First-principles data

The As–Cl complex (As_Si–Cl_C) in 4H-SiC (P63mc) (4H polytype, charge -1, C1 but nearly Cs symmetry, atom: the defect's Cl, with 3 Si as neighbours) was studied in RPBE at r²SCAN's lattice, where its Einstein frequency along the stiffest axis (all other atoms fixed) equals 310 1/cm.

The N–Sn complex (N_C–Sn_C) in cubic C (Fd-3m) (charge 0, Cs symmetry, atom: the defect's N, with 2 C and 1 Sn as neighbours) was studied in HSE06 at r²SCAN's lattice, where its Einstein frequency along the stiffest axis (all other atoms fixed) equals 1078 1/cm.